Calculated properties

Formula; Space group; Case; Functional; Remark; Result
Y2Al2Se; R-3m; -; r2SCAN; -; "resistivity from phonons at 300 K (in the basal plane) 44.74 μΩ cm; resistivity from phonons at 300 K (along c) 48.71 μΩ cm; electron-phonon coupling constant λ 0.370; electrons' mean free path at 300 K 6.921 nm"
GaCl; No. 63; +1.6% uniaxial strain along [001]; rVV10; without LO-TO splitting; highest zone-center phonon 285 cm-1
Co4MnSc; No. 216; on the lattice of YMnCo4; r2SCAN; -; calculated band gap 0.0 eV
NbCo2Si2; No. 139; +1.6% biaxial strain in the (100) plane; HSE06; -; volume 13 Å³/atom
MnAu2; I4/mmm; on the lattice of TiAu2; PBEsol; without LO-TO splitting; highest zone-center phonon 176 cm-1
Rb4ClBr3; No. 221; +2.4% uniaxial strain along [110]; HSE06; -; lowest optical phonon at the zone centre (negative if imaginary) 32.84 cm⁻¹
NiSiO3; No. 148; -0.75% uniaxial strain along [0001]; PBEsol+U+SOC; -; magnetic moment 0.4 μB/atom
Sc4InSnC2; P-6m2; -; r2SCAN; -; density of states within about 0.2 eV of the Fermi level 0.308 states/eV per atom
PbB2SnO6; No. 148; +1% uniaxial strain along [0001]; r2SCAN; -; mean transverse strain -0.249 %
Mg4SrS5; No. 12; -; PBEsol; -; electron effective mass 0.49 m_e
Ga2AuLa3; No. 123; -; r2SCAN; -; volume 27 Å³/atom
Zr2HfSc9; No. 71; -; r2SCAN; -; mean distance from Hf to its 12 nearest neighbours 3.232 Å
SnGe5P6; Cm; -; r²SCAN+D3(BJ); without LO-TO splitting; highest zone-center phonon 380 cm-1
Pd3La2Ge; No. 166; -; PBEsol; -; formation energy -0.8 eV/atom
CuPtAg; No. 129; -; PBEsol+SOC; -; density of states within about 0.2 eV of the Fermi level 0.442 states/eV per atom
Pd3V; No. 69; -; r2SCAN; -; calculated band gap 0.0 eV
Ba2SrW2O9; R-3m; +2.25% shear strain between [1-100] and [0001]; SCAN0; -; calculated smallest direct gap 5.136 eV
Cd4CsP2As; No. 123; on the lattice of CsMg4P2As; r²SCANh; -; calculated band gap 1.2 eV
GaTiSi; No. 63; at 9 GPa; r2SCAN; -; "longest distance from Ga to its first shell of neighbours 3.059 Å; change in volume -6.167 %"
Zn4Si; No. 121; on the lattice of Au4Si; HSE06; -; lowest optical phonon at the zone centre (negative if imaginary) -31.07 cm⁻¹
Pt2SnS2TeSe3; No. 8; -; HSE06+D3(BJ); doubtful: the gap is so narrow that the bands may be crossed or inverted; calculated band gap 0.1 eV
Ru3Cu3NbTa2Ti3; No. 35; -; PBEsol; -; bulk modulus 207 GPa
Fe2P; No. 140; -; PBEsol; -; lowest optical phonon at the zone centre (negative if imaginary) 154.4 cm⁻¹
Ga3NP2; No. 44; +1.6% biaxial strain in the (001) plane, other dimensions held; HSE06; -; calculated smallest direct gap 1.133 eV